Simulation summary

PtTi2Se6 (C2/m, No. 12) by HSE06 hybrid DFT -> calculated smallest valence-to-conduction band separation at the same k-point 0.26 eV, calculated band gap with SOC 0.14 eV, calculated minimum vertical band gap in the presence of SOC 0.17 eV